We ran r2SCAN+SOC on Ga4AlAs2Bi3 (Imm2, orthorhombic) (remark: doubtful: it includes the strain energy of another functional's geometry) and found that its ΔE_f is -0.1 eV per atom.
We ran PET-OMat-S (machine-learned potential) on TaNbGe (I4mm) and found that its ΔE_f is -0.2 eV per atom.